Crystal; Space group; Method; Shortest distance from Mo to its first shell of neighbours [Å]; Longest distance from Mo to its first shell of neighbours [Å]
Ti2Mo2C3; #12; r2SCAN meta-GGA; 2.092; 2.163